Simulation summary

LiFeF6 in No. 148 was studied in evGW0@r2SCAN, where its calculated band gap equals 6.49 eV.
V6WGe in Pm-3 was studied in WC, where its calculated band gap equals 0.00 eV.